{"compound": "TaVS₂Se₂", "space_group": "P3m1", "method": "PBE+D3(BJ)", "total magnetic moment per atom [μB per atom]": 0.15}
{"compound": "vanadyl molybdate (VMoO₅)", "space_group": "P4/n", "system": "+1.2% biaxial strain in the (001) plane", "method": "HSE", "total magnetic moment per atom [μB per atom]": 0.14}
{"compound": "SrCaMn₂Bi₄", "space_group": "P4mm", "system": "-1.2% uniaxial strain along [100]", "method": "GGA-PBE", "remark": "not the ground state", "total magnetic moment per atom [μB per atom]": 0.99}
{"compound": "Mn₃PtN", "space_group": "P-4m2", "system": "-3.6% biaxial strain in the (001) plane, other dimensions held", "method": "DFT-LDA", "total magnetic moment per atom [μB per atom]": 0.00}
{"compound": "SrFe₃V₄O₁₂", "space_group": "C2/m", "method": "r²SCAN", "total magnetic moment per atom [μB per atom]": 0.20}
{"compound": "MgMn₄Ge", "space_group": "Pmc2₁", "method": "GGA-PBE", "total magnetic moment per atom [μB per atom]": 0.11}
{"compound": "brownmillerite Ca₂CoAlO₅", "method": "PBE+U", "total magnetic moment per atom [μB per atom]": 0.00}
{"compound": "Cu₂SiO₄", "space_group": "I4₁/amd", "system": "-1.5% uniaxial strain along [001]", "method": "GGA-PBEsol", "total magnetic moment per atom [μB per atom]": 0.26}